Compound & Space group & expt. & Method & Formation energy [eV/atom] \\
\hline
hexagonal TaHS₂ & P6₃/mmc, No. 194 & - & r2SCAN+rVV10 & -1.0 \\
monoclinic Hf₃TiWC₄ & Cm, No. 8 & - & r²SCAN & -0.8 \\
HfTiMn2FeSi & Cmc21 & - & r²SCAN & -0.4 \\
monoclinic Mg₃TeO₆ & C2/c, No. 15 & - & r²SCAN & -2.3 \\
In15MoO24 & C2 & - & r²SCAN & -1.8 \\
rhombohedral ScAl₃F₁₂ & R3̄c, No. 167 & - & r²SCAN & -3.9 \\
tetragonal Ti₁₂Mo₄N₁₅ & P4/mmm, No. 123 & - & r²SCAN & -1.6 \\
tetragonal MgTa₂O₆ & I4₁/amd, No. 141 & - & HSE06 & -2.9 \\
Cs2Ni3In5 & R-3m & - & r2SCAN+rVV10 & -0.2 \\
monoclinic Li₂VF₆ & C2/m, No. 12 & - & r2SCAN+rVV10 & -3.2 \\
tetragonal Sc₄AsS₄ & I4/m, No. 87 & - & r2SCAN+rVV10 & -2.0 \\
La2AlN3 & C2/c & - & r²SCAN & -1.6 \\
L12 Cu₃Al & Pm3̄m, No. 221 & Cu3Al (phase not stated): formation enthalpy = -16.8 kcal/mol, or -0.182 eV/atom (298 K) & r²SCAN & -0.2 \\
cubic In₃TaS₄ & I4̄3m, No. 217 & - & HSE06 & -0.6 \\
GeAs2Te4 & Pmn21 & - & rev-vdW-DF2 & 0.0 \\
trigonal Cs₂Nb₇O₁₈ & P3̄m1, No. 164 & - & r²SCAN & -2.9 \\